First-principles data

At the the Wannier-Mott model (on r2SCAN's masses and permittivity) level, orthorhombic BaMgAsH [Pmn2₁] shows a calculated binding energy of the exciton associated with the optical gap of 0.08 eV.

According to the Wannier-Mott model (on r2SCAN's masses and permittivity), rhombohedral Lu₃SeSF₅ [R3m] has a calculated binding energy of the exciton associated with the optical gap of 0.17 eV.